compound  space group  method  remark  hole effective mass (harmonic mean over directions) [m_e]
KLu2NbO6  R3  SOGGA  doubtful  2.465
CsGaSe2  C2  r²SCAN  doubtful  1.649
Sr2YSbO6  C2/m  HSE  doubtful  2.128
Cd4MgTe5  R3m  rVV10  -  0.162